At the DFT (r2SCAN) level, an In-on-Mg substitution (14-fold site) in Ca2Mg3Y (space group P4/mmm, No. 123) (1 of 12 replaced) shows a D(E) averaged from about 0.4 eV below to about 0.4 eV above EF of 0.790 states/eV per atom.
According to HSEsol, TaSn4S6Se4 (space group P3m1, No. 156) has a D(E) averaged from about 0.4 eV below to about 0.4 eV above EF of 0.142 states/eV per atom.
At the DFT (PBEsol) level, BaCu2O3 (space group Cmmm, No. 65) shows a D(E) averaged from about 0.4 eV below to about 0.4 eV above EF of 0.308 states/eV per atom.
According to DFT (r2SCAN), ZrFe3Ge2 (space group P6_3/mmc, No. 194) has a D(E) averaged from about 0.4 eV below to about 0.4 eV above EF of 0.649 states/eV per atom, a spin polarisation near the Fermi level of -12.81 % and a largest local spin magnetic moment μ_spin of 2.828 μ_B.
According to OFR2, a Na-on-Nb substitution (site 1 of 3) in BaNb7O9 (space group P4/mmm, No. 123) (1 of 14 replaced) has a D(E) averaged from about 0.4 eV below to about 0.4 eV above EF of 0.229 states/eV per atom.
According to DFT-LDA, a Ti-on-Y substitution (next to 12 Si) in Y2PtSi3 (space group P6/mmm, No. 191) (1 of 8 replaced) has a D(E) averaged from about 0.4 eV below to about 0.4 eV above EF of 0.361 states/eV per atom.
According to HSE06+D3(BJ), a Sb-on-Nb substitution (site 1 of 3) in Nb2SSe3 (space group P-6m2, No. 187) (1 of 12 replaced) has a D(E) averaged from about 0.4 eV below to about 0.4 eV above EF of 0.552 states/eV per atom.
According to DFT (PBEsol), the neutral H interstitial in WMo3 (space group Pm-3n, No. 223) (periodic cell with 32 atoms) has a D(E) averaged from about 0.4 eV below to about 0.4 eV above EF of 0.615 states/eV per atom.